We ran optB88-vdW//r2SCAN+rVV10 on H2 adsorbed on bare Mo(110) surface (surface cell area 1.12 nm²) (remark: not checked against measurements) and found that its non-dissociative adsorption energy (negative if bound) is -0.35 eV.
We ran r2SCAN+rVV10 on t-phase HfO2 (space group P42/nmc) with 3.12 cation% La and 3.12 cation% Nb (σ = 0, single SQS configuration, Hf30LaNbO64) (remark: the tetragonal cell is distorted, and is tetragonal only on average) and found that its density is 10.191 g/cm^3 and its effective polar phonon frequency is 244 cm-1.
We ran RPBE on r2SCAN geometries on substitutional Pb solute on the Ir site at a coherent (111) twin boundary in iridium (Fm-3m) (remark: not checked against measurements) and found that its ΔE_seg (site adjacent to the fault plane, nearest position, negative = segregation favored) is -0.107 eV.
When Ti impurity replacing Hf at the 180° DW on (100) in the polar o-phase (Pca2_1) of HfO2 (with the tetragonal pattern reversed and the polar layers in register, charge 0, defect at (0, 0, 0) of the non-polar parent's cell, one defect per 51 Å² of wall) is calculated with r2SCAN on r2SCAN+rVV10 geometries (remark: not checked against measurements), the binding energy of the defect to the domain wall, positive for attraction is 0.138 eV and the magnitude of the energy change of the defect from one domain to the other is 0.001 eV.
We ran hybrid DFT (HSE06) on a Na dopant on an In site in indium gallium zinc oxide (R3m) (ordered model, q = -2) (remark: its small supercell probably lowers the symmetry) and found that its interatomic separation r(Na-O) for the 6 O atoms closest to Na is 2.35 angstrom and its stretching force constant between sodium and each of its 6 nearest oxygen atoms is 1.0 eV/Å².
When the intermediate in the aqueous cleavage of the Si-N bond of Si(OH)2-NH in the ring Si(OH)2NH(SiH2NH)2 (a cluster model of silicon nitride) by HF (3 further explicit waters, etchant at 1 mol/L, associative path; at this point: adduct) is calculated with ωB97M-V/SMD//B3LYP-D4, the Si–N(leaving group) Wiberg bond index is 0.41, the partial charge on the central Si from IAO population analysis is 1.86 e, the net atomic charge of the leaving N from IAO population analysis is -0.94 e and the WBI of the newly formed Si–F bond is 0.51.
When CCHC(ads) → CHC(ads) + C(ads) on Rh(111) is calculated with rev-vdW-DF2, the d(C–C) at the saddle point for the bond being cleaved is 2.15 angstrom, the magnitude of the imaginary frequency at the transition state in the rigid-slab approximation is 332 cm-1, the net Bader charge of the adsorbate at the transition state is -0.67 e and the ZPE correction to the forward barrier is -0.09 eV.
When the reaction CH2OH* → CH2* + OH* on Si-terminated tetragonal MoSi2(112) is calculated with RPBE//rev-vdW-DF2, the activation barrier relative to the adsorbed reactant is 1.11 eV.
We ran r2SCAN+rVV10 on rutile TiO2 codoped with 1 Al_Ti and 1 P_Ti per 16 f.u. (lowest-energy configuration found, zero stress, space group P1) (remark: not checked against measurements; the rutile cell can't hold a distortion that may lower it) and found that its average Ti–ligand bond length is 1.939 angstrom, its minimum first-shell bond length R_min of Ti is 1.738 angstrom, its effective number of neighbours coordinating titanium is 5.6, its max. Ti displacement from ideal site is 0.26 angstrom, its average Al–ligand bond length is 1.906 angstrom and its minimum first-shell bond length R_min of Al is 1.882 angstrom.
We ran rev-vdW-DF2 on Ni(EtCp)2 adsorbed on Ni/Si-terminated NiSi(111) precovered with 2.6 Si per nm² (supercell area of 1.54 nm²) and found that its minimum bond length from adsorbed-species carbon to surface silicon is 1.93 angstrom, its longest C–C bond in the adsorbed species is 1.56 angstrom and its longest nickel-carbon bond length in the adsorbate is 2.14 angstrom.
When RuO4 adsorbed on a full inhibitor layer of pyridine (bound by pyridine → C5H4N* + ½ H2; 4.5 per nm²) on bare TiN(100) (1.78 nm² cell, gas at 10 Pa) is calculated with transition-state theory on r2SCAN+rVV10 (remark: not checked against measurements; its electronic state is in doubt; the adsorbed precursor is ionized, so this holds only at about one per cell; with estimated vibrations), the log10 of the equilibrium site occupancy (fraction of sites) by the intact molecule at 250 °C, neglecting reactions is 0.0.
We ran DFT (r2SCAN) on a single Cl-for-O substitution in amorphous-phase Ga2O3 (E_F = E_C, with ½Cl2 and ½O2 as reference states) (remark: a learned potential made the glass; not checked against measurements) and found that its σ of the defect formation energy E^f over all sampled sites for q = +1 is 0.52 eV and its σ of the defect formation energy E^f over all sampled sites for q = -1 is 0.60 eV.